DFT results

Q: What does RPBE//rev-vdW-DF2 give for MoO₂Cl₂* + Si(CH₃)₃* → MoO₂Cl* + SiCl(CH₃)₃* on Mo(110) (remark: this method puts whole depositions too far uphill)?
A: The reaction energy at infinite separation of the adsorbed species is 0.55 eV.

Task: estimate the r2SCAN+rVV10//rev-vdW-DF2 result for the reaction Ru(dmpd)* + O* → Ru(CH3C(CH2)CC(CH2)CH3)* + OH* on Ru(10-11) (dmpd: 2,4-dimethylpentadienyl) (remark: this method puts whole depositions too far uphill).
Answer: reaction energy at infinite separation of the adsorbed species 0.34 eV

Q: What does rev-vdW-DF2//r2SCAN+rVV10 give for the reaction O-H* + O-SiH2(NEt2)* → (O)2SiH2* + HNEt2 (later ligand exchange; following O-H* + SiH2(NEt2)2 → O-SiH2(NEt2)* + HNEt2; the grafted Si is bonded to one O of the surface) on OH-covered a-SiO₂ with 4.1 OH nm⁻² (surface supercell of 1.45 nm²) (remark: not checked against measurements; may be largely strain; one patch of a glass that a learned potential made)?
A: The energy change of reaction, final state = separated products is 0.25 eV, the reaction energy ΔE before by-product desorption, products adsorbed is -0.22 eV and the product desorption energy is 0.48 eV.